Simulation summary

monoclinic HfO2 (P21/c), In on Hf's site next to Nb on Hf's site, net spin 1 μB at charge +1 and 0 μB at charge 0; HSE (remark: the host also self-traps holes; from an extrapolated curve; such barriers missed their lab check, and real ones can be far lower); classical activation energy for hole capture at charge 0, from the CC diagram 0.12 eV; Marcus barrier for hole capture in charge state 0 0.13 eV
reaction AlH3(N(CH3)3)* → AlH3* + N(CH3)3* on Al/Ir-terminated IrAl(110) precovered with 2.9 CH2CHCH2 per nm², 1.02 nm² cell; harmonic transition-state theory on optB88-vdW//rev-vdW-DF2 (remark: the same calculation in rev-vdW-DF2 missed its lab check on clean surfaces' barriers; the barrier may be far too high, as the path may not begin at the reactant's lowest pose; only an estimate, as no saddle converged; may be too fast, as any rise to the separated fragments isn't counted); log10 of the unblocked reaction probability per gas-surface encounter at 300 °C (no blocking by the layer) 0.0
Sc-doped polar orthorhombic HfO2 (Pca2₁) with Sc on 6.25% of cation sites and charge-compensating vacancies on 1.56% of O sites, (111) film at +1% biaxial strain, one quasi-random Hf30Sc2O63 cell, uniform polarization reversal through the tetragonal structure; r²SCAN+rVV10 (remark: the tetragonal structure is distorted); mean anion displacement between the two polarization states, relative to the cations 0.527 Å; mean effective charge of an anion over its switching displacement -1.94 e
cubic CaF2, O substitutional on F next to an O substitutional on F (O_F–O_F), charge 0, D2h symmetry, local vibrational mode: the 3rd highest of 3; RPBE at r²SCAN's lattice (remark: may lie within the host's longitudinal optical band); mode frequency (harmonic) 446 cm⁻¹
zinc-blende Ge0.5Si0.5, Au substitutional on Si (Au_Si), ordered model, charge +1; r²SCAN + T-matrix (remark: not checked against measurements; rough, as its electronic state depends on the k-points; the real, disordered material conducts heat much less well; sensitive to a small gap between the defect's levels); f_res,min from the phonon scattering phase shifts, sharp or broad resonance 1.1 THz
atomic N adsorbed on fluorinated hexagonal La2O3(0001), with 15.0 F per nm², coverage 0.83 per nm²; HSE06-D3//r²SCAN+rVV10 (remark: not checked against measurements; one of several forms of this termination; the surface is metastable, as it has a lower form; a bond of the surface opens); adsorption energy E_ads (negative = exothermic) -1.98 eV; adsorption energy relative to ½ N2 2.93 eV
Si substituting for Ta at the (10-12) twin boundary in WC-type TaN, substituting on the most open Ta site, one solute atom per 0.69 nm²; r²SCAN (remark: not checked against measurements); energy of the segregated solute minus that of the solute on a substitutional site in bulk TaN -1.99 eV
H-covered Si(001)-2×1, strained by +1.5% in its plane, neutral N atom on Si's site, 2.44 nm² cell; rev-vdW-DF2//r²SCAN+rVV10 (remark: r2SCAN+rVV10 missed its lab check); E_seg (layer 9 → layer 1), with that site's H released as ½ H2(g), negative if favorable -1.33 eV
aqueous cleavage of the Si-C bond of SiF3-C≡CH (a cluster model of a low-k film, as made or after a plasma) by water, 3 further explicit waters, in pure water, associative path; DLPNO-CCSD(T)/CBS//B3LYP-D4 plus ωB97M-V/SMD solvation (remark: this method missed its lab check); G(reactant complex) − G(separated reactants) at 25 °C 24.2 kJ/mol; free-energy difference at 25 °C (first intermediate, an adduct, minus separated reactants) 13.1 kJ/mol; second-intermediate free energy referenced to the free reactants (adduct, 25 °C) 12.6 kJ/mol; Gibbs energy of the third transition state relative to the separated reactants (Si-C breaks and 2 H transfers, 25 °C) 93.6 kJ/mol; ΔGPC relative to isolated reactants (T = 25 °C) -46.2 kJ/mol
GaN, In substitutional on Ga next to a Fe substitutional on Ga (In_Ga–Fe_Ga), charge 0, spin 5/2, about Cs symmetry, nucleus: Ga with 4 N at 1.94 to 1.96 Å, 3.19 Å from the atom with the most spin, mean of 2 alike; HSE; spin density integrated over the atom's Voronoi cell 0.009 electrons; s-projected spin magnetization within the atom's PAW sphere 0.002 electrons; atomic p spin population ρp (PAW sphere) 0.004 electrons; d-projected spin magnetization within the atom's PAW sphere 0.004 electrons
Pt(111)-(2×2)-O (θ = 1/4, fcc sites), Ru atom (in C9H9O3Ru; bonded to 7 C, and to Pt of the surface) of the adsorbed product of the step Ru(dmbd)(CO)3 → C9H9O3Ru* + H* (Ru(dmbd)(CO)3 dissociates at a C-H bond of one of the diene's methyls; dmbd = 2,3-dimethylbutadiene), coverage 0.94 per nm²; r²SCAN+rVV10 (remark: the program warned about the relaxation's electronic state; the product may have lower forms); shortest Ru–C bond 1.86 Å; distance from Ru to its farthest bonded C neighbor 2.45 Å; distance from adsorbate Ru to the bonded surface Pt atom 2.86 Å; z − z(top heavy atom of the adsorbate-free surface) 1.5 Å
Mo (Im-3m, cubic), pair of carbon and hydrogen interstitials, 108-site supercell, 3.58 Å apart, sharing 1 host neighbour, C beside 6 Mo, H beside 4 Mo; PBEsol on rescaled r²SCAN geometries (remark: not checked against measurements; the interaction reaches far, so further shells and periodic images may matter); binding energy (positive for attraction) 0.090 eV
thermal ALD of CuAl2 on Al/Cu-terminated θ-CuAl2(101) from [Cu(Me-amd)]2, then Al(CH3)3, then H2, doses: 10 Pa for 2 s then 100 Pa for 10 s then 100 Pa for 10 s, with 5 s purges, Me-amd: N,N'-dimethylacetamidinate; a mean-field microkinetic model on RPBE//rev-vdW-DF2 (worse than guessing on published processes) (remark: this model missed its lab check; growth from the precursor alone may be false; the precursor already loosens a ligand as it lands; the model has no sink for the precursor's carbon, so any that stays limits growth; saturation is unsure, as dense layers rebuild the surface; self-limited growth, off the film's composition, with solid C favoured); net growth per cycle (GPC) of Al at 200 °C 0.00 atoms/nm²; net growth per cycle (GPC) of Cu at 200 °C 2.5 atoms/nm²
Ge, Ge vacancy next to a Ge vacancy (V_Ge–V_Ge), net spin 2 μB at charge -2 and 1 μB at charge -3; DD-r²SCAN (remark: the spin is unsure; a lower electronic state was found; less sure for a partly filled level; such values missed their lab check); vertical emission energy for radiative electron capture at charge state -2 0.20 eV; E_abs for electron photoemission to the conduction band from q = -3 (vertical) 0.28 eV; vertical emission energy for radiative hole capture at charge state -3 0.42 eV; Franck-Condon photoionization energy for hole release from charge -2 0.50 eV
clean GaAs(111)B-2×2, neutral Te atom on As's site, 1.66 nm² cell; r²SCAN+rVV10 (remark: this method missed its lab check; the dopant has lost some of that site's bonds); ΔE(5 → 1, adatom-bearing site) for segregation between atomic layers (negative if favourable) -0.75 eV
Fe_Ti–V_O defect complex at the 180° (100) domain wall in tetragonal BaTiO3, with a and b clamped to SrTiO3, charge +1, defect at (0.5, 0.5, 0.5) and (0, 0.5, 0.5) of the non-polar parent's cell, one defect per 65 Å² of wall; r²SCAN+rVV10 (remark: not checked against measurements; uncorrected for its images' field, which can attract the wall); defect–domain-wall binding energy (positive = attractive) 0.039 eV; absolute value of the defect energy difference between the two domains 0.001 eV
added Ir atom in a-SiOCN (11% H), charge +1, Fermi level at mid-gap, mean over cells' lowest sites; PBEsol on r²SCAN geometries (remark: not checked against measurements; the glass is a bond-switching model); solution energy with respect to elemental bulk Ir 3.94 eV; solution energy relative to a free iridium atom -4.43 eV
MgCl2 (10-14), reaction Mg(dmae)* + Cl* + Hdmae(g) → Mg(dmae)2* + HCl(g) (dmae = 2-dimethylaminoethoxide) at a top Mg atom (originally bonded to 5 Cl), 1.56 nm² cell; ωB97M-V//r²SCAN+rVV10 (remark: not checked against measurements); ligand uptake energy (negative = exothermic) -0.48 eV
hydroxylated monoclinic ZrO2(-111), with 4.5 bridging OH per nm², C atom (bonded to 3 H and N; the higher in binding energy of 2 such) of intact adsorbed 1,3-dimethylimidazol-2-ylidene, coverage 0.75 per nm²; r²SCAN ΔSCF on r²SCAN+rVV10 geometries (remark: its lab check passed, but had no case like this; a bond of the surface opens); C 1s binding energy (referenced to the vacuum level of the adsorbate-free surface, calibrated to one measured line) 291.43 eV
β-Si3N4(0001) with mixed NH2 (6.0 per nm²) and NH (6.0 per nm²) termination, reaction N-AlMe(OiPr)* + NH3 → N-Al(NH2)(OiPr)* + CH4 (co-reactant's ligand exchange; following N-H* + AlMe2(OiPr) → N-AlMe(OiPr)* + CH4; the grafted Al is bonded to one N and two NH2 of the surface), 1.50 nm² cell; HSE06-D3(BJ)//r²SCAN+rVV10 (remark: r2SCAN+rVV10 missed its lab check on barriers; a lower path may exist); reverse activation barrier, largest minimum-to-saddle rise 1.91 eV
α-BeO, O vacancy (V_O), net spin 0 μB at charge +2 and 1 μB at charge +1; DD-r²SCAN; trap level Et − Ev (+1/+2) 5.21 eV; trap depth Ec − Et (+1/+2) 6.51 eV
CdSe(10-10) slab (P6_3mc, hexagonal), wurtzite structure, 18.8 Å slab, relaxed in the 1×1 cell, cut between atomic planes 2.50 Å apart, with Cd and Se outermost on both sides, for the Cd atom 0.84 Å below the outermost atom; r²SCAN; z − z_bulk (z along the outward surface normal) -0.63 Å; displacement parallel to the surface from the ideal bulk site 0.45 Å; net Bader charge 0.75 e; shortest Cd-Se interatomic distance 2.529 Å
tetragonal (P42/nmc) Hf0.5Zr0.5O2 with Tm on 6.25% of the cation sites and compensating vacancies on 1.56% of the O sites, stress-free, one quasi-random Hf15Zr15Tm2O63 cell; HSE (remark: not checked against measurements); pseudocubic lattice parameter, shortest axis 5.081 Å; pseudocubic lattice parameter bpc, with apc ≤ bpc ≤ cpc 5.087 Å; max(apc, bpc, cpc) 5.172 Å
reactant complex for gas-phase abstraction from Al(C2H5)3 by atomic bromine to give Al(CH3CH)(C2H5)2 and HBr, doublet; ωB97M-V//ωB97X-D3(BJ) (remark: not checked against measurements); enthalpy at 298 K with respect to the infinitely separated reactants -165.6 kJ/mol
CHC* → CH* + C* on Al-terminated NiAl(100); rev-vdW-DF2; carbon–carbon distance in the transition structure (bond being broken) 2.28 Å; ν_imag of the transition state (magnitude, slab frozen) 336 cm⁻¹; net atomic Bader charges summed over the adsorbate in the transition state -3.54 e; ZPE correction to the forward barrier -0.05 eV
monolayer of MoS2, then modified (added F: 2.9 per nm²), recoil ejection of S2MoF3 from the surface, kick along the outward normal to the group S2MoF3 as a whole, which has 2 S-Mo bonds to the surface and whose S lies 3.93 Å below the highest atom, 1.40 nm² cell at 0 K, one trajectory after a recoil of 4.113 eV; r²SCAN molecular dynamics; net spin moment inside the atomic spheres of the S2MoF3 at 27.66 fs 0.00 μB; net spin moment inside the atomic spheres of the S2MoF3 at 60.35 fs 0.00 μB; net spin moment inside the atomic spheres of the S2MoF3 at 99.58 fs 0.01 μB; net spin moment inside the atomic spheres of the S2MoF3 at 158.42 fs 0.23 μB
gas-phase abstraction Ru(MeCp)2 + NH2 → Ru(cyclo[C(CH2)CHCHCHCH])(MeCp) + NH3; r²SCAN-D4//ωB97X-D3(BJ) (remark: the same calculation in ωB97M-V missed its lab check on transition metals' reaction enthalpies); ΔHr(T = 298 K) -65.5 kJ/mol
an N vacancy with added 2 F near the interface of Si3N4 on the polar faces of GaN, 1.4 Å into the amorphous Si3N4 from interface 2, the N face, (000-1), of GaN against Si3N4; HSE (remark: one site in one model; the glass itself may hold the carrier; this method missed its lab check); E(+2/+1) − EV, with EV of GaN 0.59 eV
amorphous Ga-Zn-O with Ga:Zn = 2:1, 24 Zn atoms, defect-free, quenched sample 4; r²SCAN (remark: such values missed their lab check; a learned potential made the glass); overall mean magnitude of the ⁶⁷Zn NMR quadrupolar coupling C_Q 19.7 MHz; ⟨abs(C_Q)⟩ of ⁶⁷Zn over the 23 sites with 4 Zn–O bonds each 18.6 MHz
ZnO (P63mc) with Ti on 1.39% of the Zn sites (5.9×10²⁰ cm⁻³), periodic array of neutral dopants, at the undoped r2SCAN lattice, no spin-orbit coupling; r²SCAN (remark: the same calculation in HSE06 missed its lab check); ΔEBM (pristine host, rigid-band model, equal electron density) 1.353 eV; Drude effective mass of the dopant-free host with as many conduction electrons, modelled with rigid bands 0.470 m_0; bare plasma frequency ωp of the pristine host under rigid-band n-type doping to the same carrier density 1.86 eV
decomposition of Mo(PF3)6* to Mo(PF3)5* + PF3* on t-MoSi2(112) with Si termination and a precoverage of 3.6 CH3/nm², 1.65 nm² cell; harmonic transition-state theory on rev-vdW-DF2 (remark: this method missed its lab check on clean surfaces' barriers; the barrier may be too high, as the path starts above the reactants' lowest state; only an estimate, as no saddle converged; may be too fast, as any rise to the separated fragments isn't counted); log10 kf(200 °C) in s⁻¹ -5.2; log10 kf(300 °C) in s⁻¹ -1.8; log10 kf(400 °C) in s⁻¹ 0.5; log10 of the unblocked reaction probability per gas-surface encounter at 300 °C (no blocking by the layer) -15.2
SnF4 (001), reaction Sn* + F* + Hacnac(g) → Sn(acnac)* + HF(g) (acnac = 4-iminopent-2-en-2-olate) at a top Sn atom (originally bonded to 6 F), 1.65 nm² cell; HSE06-D3(BJ)//r²SCAN+rVV10 (remark: not checked against measurements); ligand uptake energy (negative = exothermic) -0.76 eV